compound; symmetry; case; theory; remark; energy of formation [eV]; experiment
Hf3Si3N8; R3; neutral N vacancy (next to 3 Si), 28-atom cell, from the pure elements; WC; doubtful: it includes the strain energy of another functional's geometry; 4.52; -
Fe6GaBi intermetallic; P-6m2, hexagonal; Va_Fe^× defect (site 2 of 2), 24-atom host supercell, chemical potentials taken from the elemental phases; PET-OMat-S (machine-learned potential); -; 0.57; -
α-hafnium metal; -; Va_Hf^× defect, 36-atom host supercell, chemical potentials taken from the elemental phases; PBE; -; 2.23; Hf (α (hcp), P63/mmc): vacancy formation energy = 2.45 eV
Sn2Si3C2Ge3; Cm; neutral Sn-on-Ge antisite (next to 3 Si), 30-atom cell, from the pure elements; PET-OMAD-S (machine-learned potential); -; 0.83; -
rocksalt table salt; -; Va_Na^× defect, Na-rich limit, 32-atom supercell; MACE-MPA-0 (machine-learned potential); -; 3.74; -
La2Ti2SiO9; C2/m, monoclinic; Si_i^× defect, 28-atom host supercell, chemical potentials taken from the elemental phases; SevenNet-l3i5+D3(BJ) (machine-learned potential); -; 3.13; -
YCoGa5 intermetallic; P4/mmm, tetragonal; Va_Y^× defect, 28-atom host supercell, chemical potentials taken from the elemental phases; PET-OMat-S (machine-learned potential); -; 2.72; -
sodium iron trifluoride; Cmcm, orthorhombic; H_i^× defect, 30-atom host supercell, chemical potentials taken from the elemental phases; r2SCAN+rVV10; doubtful: the cell isn't fully relaxed; 2.49; -
La4Y2O9; P-1; neutral Y vacancy, 30-atom cell, from the pure elements; SevenNet-0+D3(BJ) (machine-learned potential); -; 12.09; -
NiS; P-3m1; neutral Ni interstitial, 36-atom cell, Ni-rich; MACE-MPA-0 (machine-learned potential); -; 0.57; -
Ti8Si7Ge; P2/m; neutral Si vacancy (site 2 of 5), 32-atom cell, from the pure elements; r²SCAN; -; 1.79; -
tungsten molybdenum nitride WMoN2; P3m1, trigonal; Va_Mo^× defect, 36-atom host supercell, chemical potentials taken from the elemental phases; PBEsol; -; 1.98; -
ZnAl6 intermetallic; R-3m, rhombohedral; N_i^× defect, Al-rich limit, 28-atom supercell; PBE; -; -0.83; -
Sn2Ge3Si3; Pm, monoclinic; Si_i^× defect, 32-atom host supercell, chemical potentials taken from the elemental phases; PBE; -; 2.20; -
GaAlB4N6; P3m1, trigonal; Al_Ga^× defect, 48-atom host supercell, chemical potentials taken from the elemental phases; r²SCAN; doubtful: it includes the strain energy of another functional's geometry; -2.32; -
palladium indium arsenide Pd5InAs; P4/mmm, tetragonal; In_As^× defect, 28-atom host supercell, chemical potentials taken from the elemental phases; PBE; -; 0.96; -